Simulation summary

formula & space group & system & theory & remark & result \\
\hline
Si2N2O/Si(001) & - & added F atom (bonded to 1 Si at 1.61 Å; 0.5 Å into the amorphous Si2N2O from the interface) at a Si dangling bond (backed by three Si) with added F (charge 0; 0.3 Å into the Si from the interface) in a stack & HSE06 & one small model of the interface & ground-state IAO charge of F -0.53 e \\
α-quartz silica & P3_221 & P substitutional on Si next to a Sn substitutional on Si, charge 0, spin 1/2, about C1 symmetry, nucleus: P with 4 O at 1.49 to 1.55 Å, part of the defect, 3.19 Å from the atom with the most spin & r²SCAN on HSE06 geometries & - & spin density integrated over the atom's Voronoi cell 0.005 electrons \\
AlN(0001), with three F for every four top Al atoms & - & surface Al atom (bonded to 3 N; 2.1 Å below the adsorbate-free surface's top heavy atom) beside reacted InMe3 (split into C2H6In (on Al and F) and CH3 (on Al)), coverage 1.00 per nm² & PBEsol ΔSCF on r²SCAN+rVV10 geometries & its lab check passed, but had no case like this; the slab has an unscreened polarization field; the slab's own field lowers the top's lines by roughly 0.55 eV against the substrate's; other products may be lower & Al 2p3/2 chemical shift referenced to the substrate's own Al 2p3/2 line 0.61 eV \\
SiI2N(C(CH3)(NCH3))(CH3)* → Me-amd* + SiI2* over NiSi(010), Ni/Si termination, axes b < a < c & - & Me-amd: N,N'-dimethylacetamidinate & rev-vdW-DF2 & - & breaking N-Si bond distance at the TS 2.83 Å; imaginary frequency of the transition state (magnitude, rigid slab) 122 cm^-1; net atomic Bader charges summed over the adsorbate in the transition state -1.46 e; ZPE correction to the forward barrier -0.06 eV \\